Simulation summary

When a sheet of MnP2GeSe6 is calculated with GGA-PBEsol, the ionization energy is 4.92 eV.
When a sheet of Hf2SnS6 is calculated with GGA-PBEsol, the ionization energy is 6.52 eV.
We ran GGA-PBE on a sheet of cadmium chloride (CdCl2) (+3% in-plane uniaxial strain perpendicular to the shortest lattice vector) and found that its ionization energy is 8.01 eV.
When a sheet of Ge4Te3S (in-plane εxx = εyy = +2.4%) is calculated with PBE+rVV10L, the ionization energy is 4.60 eV.
When a sheet of boron arsenide (BAs) is calculated with r2SCAN+D3(BJ), the ionization energy is 5.08 eV.
We ran rSCAN on a sheet of WSSe (in-plane εxx = εyy = +3%) (remark: doubtful) and found that its ionization energy is 5.17 eV.
We ran r²SCAN on a sheet of cadmium fluoride (CdF2) (uniaxial ε = +0.8% along the shortest lattice translation) and found that its ionization energy is 9.12 eV.
When a sheet of Ge4SSeTe2 is calculated with GGA-PBE, the ionization energy is 4.41 eV.
When a sheet of BiSbSe3 is calculated with PBE+D3(BJ) (remark: doubtful), the ionization energy is 5.61 eV.
When a sheet of titanium disulfide (TiS2) is calculated with GGA-PBE, the ionization energy is 5.79 eV.
We ran GGA-PBEsol on a sheet of HfZrSe4 (+2% biaxial strain in its plane) and found that its ionization energy is 5.68 eV.
We ran GGA-PBE on a sheet of CaSnO2 (in-plane εxx = εyy = +1.6%) and found that its ionization energy is 3.86 eV.